Relaxed structures from a DFT study of these cases:
- an O vacancy with added N near the interface of amorphous ZrO2 on amorphous Al2O3
- an O vacancy near the interface of amorphous ZrO2 on amorphous Al2O3

They can include metastable forms and reference structures, such as a clean host or a free molecule. Learned potentials proposed many of the starting structures, and made any amorphous part.

A periodic cell (Al52NO157Zr40, charge +5), relaxed in r2SCAN:
250
Lattice="11 0 0 0 11 0 0 0 23.5601" pbc="T T T"
O 6.531 2.68 0.017
Al 3.187 7.14 0.141
O 0.623 4.502 0.151
Zr 10.922 6.545 0.156
Zr 1.035 9.458 0.38
Zr 4.558 2.264 0.452
O 9.551 3.075 0.548
O 6.94 7.252 0.503
O 2.259 0.135 0.604
O 3.638 5.421 0.602
Zr 8.082 1.756 0.872
O 9.991 8.27 1.036
Zr 7.943 8.895 1.09
Zr 4.413 9.991 1.088
O 1.542 7.542 1.358
O 8.514 10.889 1.444
O 4.279 7.783 1.467
O 7.37 4.994 1.55
O 0.785 1.913 1.677
O 6.235 9.805 1.827
Zr 5.306 5.809 1.852
O 4.298 1.067 2.016
O 4.944 3.667 2.025
Zr 10.938 3.763 2.128
O 10.134 5.836 2.095
O 0.693 9.8 2.404
O 6.96 1.6 2.687
Zr 2.031 0.577 2.771
O 3.281 9.856 2.789
O 1.608 4.296 2.969
Zr 10.591 8.039 2.992
O 8.456 8.889 3.134
Zr 8.242 5.305 3.328
Zr 2.911 7.925 3.295
O 3.906 6.157 3.413
O 6.61 6.694 3.357
Zr 7.372 10.717 3.495
Zr 5.16 2.37 3.575
O 9.438 3.574 3.555
O 1.171 6.992 3.969
O 9.076 0.691 4.114
O 3.316 1.515 4.154
O 6.869 3.863 4.193
O 9.37 6.899 4.367
O 0.944 0.741 4.466
Zr 2.6 4.948 4.494
O 5.96 9.486 4.473
O 4.336 3.882 4.713
Zr 7.437 7.887 4.848
Zr 8.313 2.426 4.925
O 10.863 8.929 4.934
O 6.464 1.363 5.216
O 3.317 8.319 5.286
Zr 10.373 10.805 5.466
O 1.756 3.34 5.561
O 7.482 5.895 5.612
O 8.358 9.737 5.598
Zr 2.359 1.365 5.947
Zr 5.764 4.696 5.946
Zr 10.955 7.091 5.872
Zr 4.752 9.4 6.141
O 9.956 1.815 6.246
O 1.671 5.892 6.165
O 10.269 5.135 6.277
O 4.154 0.383 6.429
O 4.234 5.91 6.557
O 6.459 8.231 6.644
O 7.732 3.38 6.677
O 1.349 10.754 6.704
O 4.923 3.238 7.212
Zr 0.841 4.073 7.159
Zr 8.467 5.187 7.294
O 9.184 7.468 7.3
Zr 5.82 1.383 7.403
Zr 7.831 9.544 7.538
Zr 2.893 6.866 7.647
O 9.965 10.366 7.586
O 0.732 7.909 7.71
O 7.763 0.665 7.753
O 1.778 2.267 7.888
O 6.517 5.309 8
O 5.827 10.24 7.977
O 3.622 8.746 8.051
Zr 9.549 1.461 8.209
O 10.232 3.473 8.338
Zr 0.878 9.935 8.418
O 1.527 5.42 8.572
Zr 5.177 4.268 9.019
O 4.259 1.067 9.106
O 6.308 2.495 9.209
O 9.152 5.599 9.161
Zr 9.996 7.458 9.199
O 4.032 6.066 9.376
O 0.063 0.708 9.516
O 8.481 8.996 9.495
Zr 4.371 10.071 9.523
Zr 2.272 1.785 9.827
O 3.313 3.631 9.789
O 2.303 10.563 9.771
O 9.008 2.166 10.105
O 0.117 8.853 10.118
Zr 9.922 4.01 10.278
O 2.262 7.417 10.34
O 5.877 8.307 10.391
Zr 2.173 5.265 10.467
O 0.971 3.561 10.598
O 5.948 10.83 10.808
Zr 5.545 1.794 10.902
O 10.864 5.959 11.001
Zr 4.231 7.333 10.998
O 5.605 4.153 11.103
O 8.474 7.134 11.07
Zr 7.394 9.456 11.161
Zr 10.197 0.881 11.447
O 8.087 5.026 11.422
O 3.658 1.607 11.506
O 3.647 9.204 11.451
Zr 1.532 9.027 11.645
N 7.9 6.274 11.703
O 1.219 1.421 11.847
O 8.31 0.155 11.931
O 10.109 2.966 12.191
O 3.364 5.95 12.212
Al 0.882 3.155 12.403
Al 6.733 4.043 12.368
O 10.913 10.099 12.354
O 6.841 2.328 12.518
Al 10.972 6.222 12.759
Al 2.752 1.233 12.984
O 1.188 7.474 13.013
O 7.365 8.58 13.106
O 0.902 4.799 13.172
Al 8.107 1.357 13.408
O 2.102 10.5 13.434
O 2.177 2.842 13.629
Al 7.615 6.831 13.647
O 9.349 6.097 13.653
O 9.858 0.87 13.77
O 7.009 4.99 13.847
Al 2.791 6.596 13.815
O 4.237 0.698 13.911
Al 0.305 10.702 14.075
O 3.423 8.197 14.246
O 7.002 0.412 14.448
Al 3.579 10.003 14.434
O 8.581 2.813 14.464
O 4.599 6 14.549
Al 8.931 4.504 14.551
Al 6.979 9.62 14.604
Al 1.566 4.091 14.864
Al 5.5 1.272 14.956
Al 10.187 2.092 15.107
O 5.303 9.435 15.061
O 0.788 1.188 15.175
Al 5.681 4.83 15.226
O 6.84 7.217 15.184
Al 4.869 7.65 15.247
O 5.48 3.051 15.308
O 2.099 5.786 15.276
O 10.661 3.995 15.353
O 10.751 9.689 15.41
O 8.181 9.284 15.846
O 3.016 10.724 15.981
O 8.458 5.236 16.105
O 2.279 3.145 16.232
Al 2.139 1.3 16.279
Al 8.17 7.555 16.379
O 9.558 1.263 16.517
O 9.924 7.187 16.488
Al 9.29 10.476 16.593
O 5.23 1.001 16.736
Al 0.07 8.546 16.721
Al 10.231 5.345 16.76
O 4.315 7.445 16.904
Al 2.309 6.299 17.022
O 5.895 4.881 17.057
Al 5.551 2.727 17.155
O 1.618 7.96 17.357
Al 4.158 10.636 17.359
O 7.286 2.884 17.525
O 0.749 5.549 17.544
Al 7.67 4.66 17.605
Al 8.49 1.677 17.83
O 7.263 7.306 17.833
O 10.322 9.761 17.845
O 7.972 0.01 17.875
O 2.674 1.458 17.957
Al 2.62 3.361 17.995
O 3.202 5.198 18.091
Al 5.518 7.832 18.122
O 9.608 4.437 18.197
O 5.476 9.633 18.159
O 4.458 3.186 18.478
O 2.894 10.106 18.511
Al 4.897 5.04 18.671
Al 2.068 8.662 18.934
Al 6.911 10.263 19.027
O 1.186 3.517 19.078
Al 0.212 5.011 19.233
O 7.57 5.124 19.309
O 9.075 2.111 19.391
O 5.282 6.666 19.407
Al 10.639 10.417 19.474
Al 2.582 0.525 19.589
Al 7.885 6.97 19.583
O 0.771 0.714 19.74
O 9.608 6.941 19.733
O 7.48 8.831 19.826
Al 8.811 3.889 19.868
O 0.62 9.021 19.88
O 1.062 6.284 20.168
O 3 7.94 20.206
O 6.613 0.498 20.311
Al 0.894 2.388 20.427
O 5.225 4.468 20.442
O 2.672 2.066 20.501
Al 10.92 7.583 20.629
O 9.353 10.794 20.589
Al 3.884 3.271 20.721
O 10.327 4.197 20.749
Al 8.206 1.319 20.786
O 3.654 10.674 20.851
Al 2.603 6.347 21.069
O 7.84 3.109 21.166
Al 5.584 6.081 21.246
O 7.171 6.911 21.305
O 2.868 4.565 21.407
Al 5.203 0.302 21.514
Al 7.113 8.654 21.542
Al 3.86 8.899 21.461
O 5 2.261 21.662
O 5.554 9.386 21.774
Al 6.344 3.442 21.94
O 4.216 6.969 22.002
O 0.358 2.383 22.136
O 10.991 8.091 22.329
Al 9.437 10.605 22.352
O 8.377 0.993 22.534
Al 10.263 3.823 22.584
O 8.315 9.276 22.641
O 6.205 5.045 22.655
O 1.842 6.374 22.712
O 9.307 5.477 22.911
O 3.001 8.922 23.097
O 10.981 10.949 23.087
Al 2.387 4.554 23.178
O 5.043 0.366 23.281
Al 1.196 1.509 23.507
O 2.676 2.776 23.456
Al 7.631 5.737 23.461

A periodic cell (Al52NO157Zr40, charge +4, net moment 1 μB), relaxed in r2SCAN:
250
Lattice="11 0 0 0 11 0 0 0 23.5601" pbc="T T T"
O 6.554 2.67 0
O 0.659 4.507 0.146
Al 3.227 7.137 0.133
Zr 10.963 6.554 0.157
Zr 4.587 2.248 0.44
Zr 1.077 9.462 0.375
O 9.581 3.081 0.537
O 6.979 7.253 0.494
O 2.292 0.141 0.589
O 3.679 5.416 0.59
Zr 8.113 1.76 0.859
O 10.029 8.275 1.034
Zr 7.977 8.895 1.09
Zr 4.446 9.982 1.08
O 1.585 7.549 1.342
O 8.549 10.895 1.437
O 4.321 7.776 1.461
O 7.403 4.995 1.561
O 0.816 1.923 1.667
O 6.269 9.806 1.82
Zr 5.336 5.795 1.858
O 4.337 1.054 2.006
O 4.973 3.656 2.015
Zr 10.975 3.775 2.133
O 10.176 5.849 2.105
O 0.715 9.819 2.385
O 6.99 1.607 2.667
Zr 2.056 0.578 2.762
O 3.3 9.85 2.768
O 1.635 4.307 2.982
Zr 10.621 8.055 3.003
O 8.486 8.905 3.132
Zr 8.281 5.326 3.345
Zr 2.962 7.92 3.303
O 3.945 6.142 3.403
O 6.646 6.701 3.365
Zr 7.404 10.73 3.488
Zr 5.189 2.357 3.573
O 9.474 3.587 3.558
O 1.212 7.035 3.973
O 9.094 0.71 4.126
O 3.341 1.504 4.142
O 6.913 3.89 4.198
O 9.397 6.931 4.38
O 0.968 0.754 4.45
Zr 2.659 4.929 4.514
O 6.007 9.504 4.481
O 4.376 3.851 4.715
Zr 8.34 2.448 4.935
Zr 7.465 7.908 4.86
O 10.89 8.96 4.922
O 6.484 1.383 5.194
O 3.394 8.339 5.267
Zr 10.403 10.826 5.468
O 1.774 3.337 5.565
O 8.41 9.729 5.612
O 7.526 5.926 5.651
Zr 2.376 1.382 5.944
Zr 0.021 7.121 5.902
Zr 5.797 4.716 5.953
O 1.687 5.853 6.133
O 10.006 1.878 6.241
Zr 4.798 9.423 6.168
O 10.27 5.179 6.282
O 4.175 0.399 6.428
O 4.24 5.92 6.448
O 7.737 3.389 6.687
O 6.521 8.271 6.675
O 1.335 10.819 6.711
O 4.909 3.251 7.215
Zr 0.822 4.083 7.155
Zr 8.501 5.168 7.338
Zr 5.83 1.411 7.416
O 1.071 8.025 7.447
O 9.33 7.484 7.499
Zr 2.918 6.894 7.595
Zr 7.866 9.61 7.564
O 9.973 10.403 7.578
O 7.804 0.726 7.699
O 1.724 2.288 7.895
O 6.486 5.301 7.969
O 3.751 8.729 8.038
O 5.867 10.307 7.998
Zr 9.583 1.515 8.204
O 10.166 3.57 8.353
Zr 0.852 9.877 8.375
O 1.522 5.453 8.538
Zr 5.169 4.266 9.026
O 4.213 1.078 9.113
O 6.287 2.485 9.221
O 8.915 5.557 9.269
O 4.033 6.061 9.354
O 0.05 0.726 9.527
Zr 9.687 7.436 9.513
Zr 4.368 10.073 9.533
O 8.426 9.148 9.57
O 2.266 10.517 9.743
Zr 2.218 1.764 9.819
O 3.272 3.628 9.774
O 0.112 8.759 10.024
O 8.977 2.167 10.095
Zr 9.8 4.04 10.348
O 2.265 7.412 10.325
O 5.787 8.402 10.312
Zr 2.151 5.261 10.426
O 0.9 3.604 10.599
Zr 5.47 1.834 10.928
O 5.865 10.868 10.881
O 10.75 6.02 11.007
Zr 4.223 7.327 10.979
O 5.54 4.105 11.126
O 8.24 7.24 11.139
Zr 7.295 9.48 11.227
Zr 10.142 0.885 11.437
O 3.582 1.607 11.505
O 3.605 9.192 11.464
O 8.069 4.998 11.573
Zr 1.506 9.013 11.594
N 7.579 6.287 11.724
O 8.255 0.178 11.947
O 1.161 1.432 11.851
O 10.06 2.944 12.212
O 3.343 5.954 12.207
O 10.87 10.081 12.303
Al 0.832 3.175 12.388
Al 6.71 4.057 12.376
O 6.769 2.328 12.565
Al 10.889 6.251 12.775
Al 2.683 1.244 12.983
O 1.162 7.479 12.998
O 0.823 4.817 13.165
O 7.209 8.627 13.167
Al 8.052 1.35 13.424
O 2.05 10.488 13.407
O 2.142 2.877 13.603
Al 7.542 6.834 13.615
O 9.29 6.14 13.708
O 9.806 0.843 13.777
Al 2.762 6.605 13.797
O 4.189 0.686 13.9
O 6.949 4.953 13.921
Al 0.258 10.69 14.042
O 3.47 8.201 14.209
Al 3.507 10.008 14.413
O 6.952 0.395 14.478
O 8.55 2.811 14.479
Al 8.847 4.524 14.547
O 4.537 5.973 14.605
Al 6.906 9.61 14.699
Al 1.515 4.108 14.844
Al 5.449 1.263 14.955
O 0.772 1.193 15.126
Al 10.16 2.094 15.087
O 6.779 7.242 15.186
Al 5.623 4.791 15.256
O 2.037 5.812 15.264
Al 4.847 7.627 15.279
O 5.222 9.489 15.282
O 5.412 3.018 15.368
O 10.621 4.001 15.357
O 10.735 9.679 15.397
O 8.169 9.252 15.873
O 2.959 10.714 15.96
O 8.423 5.265 16.125
O 2.237 3.164 16.207
Al 2.103 1.295 16.269
Al 8.172 7.491 16.357
O 9.56 1.258 16.509
O 9.934 7.171 16.489
Al 9.287 10.465 16.585
O 5.2 0.939 16.74
Al 0.064 8.536 16.712
Al 10.215 5.316 16.754
O 4.304 7.463 16.94
Al 2.261 6.275 17.019
O 5.878 4.88 17.082
Al 5.514 2.649 17.198
Al 4.277 10.406 17.176
O 1.621 7.954 17.339
O 7.253 2.862 17.556
Al 7.648 4.65 17.623
O 0.722 5.531 17.565
Al 8.498 1.677 17.825
O 7.297 7.253 17.843
O 10.331 9.758 17.836
O 7.982 0.009 17.866
O 2.536 1.503 17.948
Al 2.548 3.361 17.983
O 3.186 5.18 18.067
Al 5.561 7.77 18.129
O 9.583 4.393 18.179
O 5.563 9.553 18.163
O 3.001 10.094 18.433
O 4.414 3.157 18.502
Al 4.873 5.013 18.664
Al 2.133 8.673 18.894
Al 6.963 10.226 19.029
O 1.159 3.533 19.126
Al 0.175 5.033 19.27
O 7.592 5.116 19.331
O 9.108 2.086 19.386
O 5.274 6.626 19.411
Al 2.64 0.511 19.513
Al 10.67 10.398 19.465
Al 7.961 6.946 19.583
O 9.692 6.882 19.708
O 0.821 0.663 19.754
O 7.586 8.812 19.825
O 0.669 9.004 19.837
Al 8.814 3.86 19.863
O 1.11 6.266 20.176
O 3.032 7.937 20.186
O 6.65 0.468 20.302
Al 0.947 2.334 20.419
O 5.268 4.437 20.431
O 2.712 2.031 20.48
Al 10.986 7.576 20.615
O 9.393 10.778 20.588
Al 3.917 3.243 20.678
Al 8.233 1.296 20.778
O 10.284 4.243 20.768
O 3.69 10.651 20.81
O 7.838 3.07 21.142
Al 2.653 6.336 21.057
Al 5.626 6.062 21.228
O 7.209 6.902 21.285
O 2.92 4.55 21.392
Al 3.898 8.889 21.439
Al 5.228 0.286 21.49
Al 7.161 8.641 21.533
O 5.023 2.238 21.644
O 5.597 9.369 21.738
Al 6.356 3.431 21.919
O 4.258 6.959 21.984
O 0.389 2.396 22.116
O 0.03 8.095 22.313
Al 9.476 10.598 22.35
O 8.415 0.984 22.528
Al 10.293 3.838 22.579
O 6.252 5.037 22.641
O 8.351 9.272 22.64
O 1.885 6.369 22.7
O 9.341 5.494 22.934
O 3.047 8.919 23.083
O 0.018 10.955 23.079
Al 2.426 4.551 23.161
O 5.066 0.345 23.259
O 2.707 2.773 23.448
Al 1.223 1.515 23.497
Al 7.663 5.729 23.474

A periodic cell (Al52NO157Zr40, charge +5), relaxed in r2SCAN:
250
Lattice="11 0 0 0 11 0 0 0 23.5601" pbc="T T T"
O 6.533 2.684 0.013
O 0.632 4.505 0.149
Al 3.216 7.139 0.126
Zr 10.934 6.549 0.155
Zr 1.046 9.461 0.374
Zr 4.564 2.258 0.451
O 9.556 3.077 0.54
O 6.953 7.241 0.514
O 2.263 0.14 0.598
O 3.657 5.42 0.598
Zr 8.087 1.761 0.861
O 9.992 8.268 1.035
Zr 7.951 8.887 1.083
Zr 4.416 9.994 1.083
O 1.535 7.552 1.36
O 8.514 10.895 1.449
O 4.288 7.782 1.467
O 7.373 4.986 1.566
O 0.787 1.919 1.673
O 6.241 9.798 1.815
Zr 5.313 5.808 1.865
O 4.319 1.062 2.016
O 4.946 3.666 2.031
Zr 10.944 3.771 2.132
O 10.142 5.835 2.1
O 0.688 9.812 2.395
O 6.97 1.612 2.69
Zr 2.02 0.578 2.77
O 3.276 9.86 2.775
O 1.609 4.297 2.986
Zr 10.606 8.044 2.991
O 8.463 8.9 3.141
Zr 8.252 5.306 3.346
Zr 2.923 7.926 3.292
O 3.914 6.154 3.417
O 6.617 6.692 3.377
Zr 7.379 10.727 3.466
Zr 5.161 2.379 3.583
O 9.444 3.57 3.561
O 1.186 6.994 3.972
O 3.304 1.528 4.143
O 9.063 0.673 4.16
O 6.875 3.868 4.207
O 9.383 6.91 4.367
O 0.937 0.743 4.468
Zr 2.605 4.956 4.51
O 5.997 9.506 4.48
O 4.336 3.88 4.732
Zr 8.32 2.433 4.946
Zr 7.451 7.892 4.864
O 10.883 8.935 4.936
O 6.468 1.381 5.244
O 3.344 8.353 5.258
Zr 10.381 10.795 5.499
O 1.746 3.359 5.578
O 7.518 5.89 5.626
O 8.396 9.693 5.675
Zr 2.355 1.389 5.941
Zr 10.953 7.092 5.88
Zr 5.778 4.718 5.953
Zr 4.767 9.434 6.135
O 1.671 5.902 6.183
O 9.971 1.824 6.268
O 10.265 5.137 6.279
O 4.155 0.417 6.43
O 4.229 5.934 6.54
O 7.735 3.373 6.701
O 6.468 8.233 6.661
O 1.335 10.789 6.709
O 4.925 3.264 7.239
Zr 0.83 4.093 7.183
O 9.234 7.412 7.326
Zr 5.85 1.409 7.41
Zr 8.481 5.193 7.351
Zr 7.851 9.505 7.589
O 9.975 10.348 7.643
Zr 2.905 6.884 7.656
O 0.761 7.927 7.711
O 7.789 0.641 7.824
O 1.745 2.294 7.899
O 5.837 10.27 7.948
O 6.5 5.321 7.957
O 3.595 8.789 8.011
Zr 9.568 1.473 8.223
O 10.151 3.569 8.351
Zr 0.916 9.944 8.427
O 1.505 5.464 8.592
Zr 5.203 4.276 9.029
O 4.278 1.105 9.108
O 6.341 2.547 9.233
Zr 10.103 7.427 9.226
O 8.991 5.665 9.298
O 4.069 6.077 9.387
O 0.101 0.737 9.517
Zr 4.386 10.078 9.501
O 8.5 8.794 9.61
Zr 2.258 1.796 9.831
O 3.32 3.651 9.775
O 2.326 10.582 9.787
O 9.032 2.148 10.112
O 0.155 8.882 10.116
O 5.785 8.47 10.191
Zr 9.86 4.023 10.323
O 2.314 7.444 10.326
Zr 2.209 5.282 10.476
O 0.956 3.612 10.597
O 5.937 10.873 10.817
Zr 5.493 1.81 10.893
N 7.198 5.574 10.873
O 10.806 6.057 10.958
Zr 4.285 7.37 10.996
Zr 7.353 9.491 11.141
O 5.518 4.064 11.242
Zr 10.209 0.89 11.451
O 3.62 1.622 11.506
O 8.016 4.695 11.472
O 3.668 9.214 11.487
O 6.873 6.485 11.683
Zr 1.555 9.042 11.657
O 8.319 0.141 11.905
O 1.214 1.445 11.853
O 10.116 2.96 12.202
O 3.364 5.98 12.2
O 10.926 10.108 12.347
Al 0.88 3.185 12.389
Al 6.672 3.893 12.518
O 6.744 2.188 12.598
Al 10.913 6.255 12.721
Al 2.737 1.254 12.995
O 1.159 7.484 12.997
O 7.38 8.595 13.024
O 0.873 4.841 13.136
Al 8.093 1.286 13.42
O 2.1 10.506 13.424
O 9.263 6.093 13.539
Al 7.557 6.795 13.501
O 2.177 2.888 13.612
O 9.845 0.85 13.767
Al 2.747 6.603 13.792
O 4.227 0.7 13.908
O 6.979 4.938 13.909
Al 0.306 10.704 14.067
O 3.404 8.193 14.23
O 8.564 2.808 14.428
Al 3.571 10.003 14.418
O 7.017 0.342 14.48
Al 8.877 4.519 14.515
O 4.574 5.98 14.551
Al 6.984 9.536 14.609
Al 5.514 1.234 14.945
Al 1.546 4.107 14.852
O 5.286 9.425 15.047
O 0.794 1.207 15.135
Al 10.176 2.1 15.077
O 6.841 7.272 15.07
Al 5.631 4.801 15.243
Al 4.849 7.636 15.219
O 5.459 3.018 15.314
O 10.636 4.011 15.323
O 2.071 5.799 15.265
O 10.766 9.695 15.405
O 8.206 9.242 15.84
O 3.005 10.719 15.97
O 8.449 5.282 16.082
O 2.258 3.157 16.22
Al 2.131 1.304 16.268
Al 8.189 7.484 16.303
O 9.958 7.173 16.441
O 9.565 1.261 16.493
Al 9.287 10.465 16.576
O 5.231 0.967 16.733
Al 10.238 5.336 16.735
Al 0.075 8.544 16.709
O 4.323 7.444 16.884
O 5.891 4.884 17.05
Al 2.297 6.294 17.015
Al 5.546 2.688 17.157
Al 4.178 10.579 17.321
O 1.623 7.958 17.354
O 7.285 2.883 17.502
O 0.744 5.54 17.544
Al 7.669 4.666 17.588
O 7.974 0.013 17.848
Al 8.498 1.679 17.806
O 7.285 7.272 17.782
O 10.325 9.759 17.835
O 2.633 1.474 17.948
Al 2.601 3.364 17.986
O 3.201 5.195 18.078
Al 5.546 7.807 18.087
O 5.497 9.604 18.136
O 9.592 4.425 18.164
O 4.451 3.178 18.465
O 2.913 10.106 18.495
Al 4.895 5.031 18.659
Al 2.08 8.664 18.926
Al 6.922 10.254 19
O 1.175 3.526 19.085
Al 0.195 5.022 19.234
O 7.57 5.117 19.298
O 9.078 2.101 19.373
O 5.295 6.659 19.385
Al 10.644 10.413 19.463
Al 2.59 0.528 19.568
Al 7.905 6.961 19.552
O 0.779 0.705 19.741
O 9.633 6.914 19.705
O 7.511 8.823 19.789
Al 8.804 3.877 19.851
O 0.627 9.017 19.868
O 1.071 6.277 20.172
O 3.007 7.938 20.201
O 6.619 0.486 20.29
Al 0.902 2.38 20.419
O 5.223 4.467 20.431
O 2.679 2.064 20.49
Al 10.929 7.578 20.619
O 9.358 10.789 20.581
Al 3.886 3.27 20.717
O 10.307 4.206 20.742
Al 8.208 1.31 20.77
O 3.658 10.673 20.838
O 7.832 3.093 21.145
Al 2.613 6.345 21.065
Al 5.604 6.082 21.227
O 7.186 6.918 21.276
O 2.874 4.563 21.41
Al 3.872 8.9 21.447
Al 5.209 0.299 21.498
Al 7.131 8.658 21.509
O 5.005 2.257 21.654
O 5.569 9.385 21.743
Al 6.347 3.44 21.929
O 4.234 6.967 21.99
O 0.365 2.39 22.128
O 10.993 8.088 22.32
Al 9.442 10.604 22.343
O 8.379 0.991 22.525
Al 10.269 3.83 22.577
O 6.231 5.047 22.636
O 8.316 9.276 22.634
O 1.859 6.38 22.715
O 9.316 5.479 22.918
O 3.019 8.923 23.091
O 10.984 10.95 23.083
Al 2.398 4.556 23.179
O 5.046 0.361 23.268
Al 1.2 1.516 23.502
O 2.684 2.777 23.457
Al 7.642 5.723 23.478
